{"compound": "bare C54-TiSi2(001)", "system": "recoil ejection of Ti from the surface, θ = 0° kick along the outward normal to Ti, 7.239 eV, anchored by 2 Ti-Ti and 8 Ti-Si bonds, 0.07 Å below the highest atom, 1.57 nm² cell, 0 K, single trajectory", "method": "r2SCAN molecular dynamics", "rise of the Ti (at 103.02 fs) [Å]": 3.51, "rise of the Ti (at 130.84 fs) [Å]": 4.01}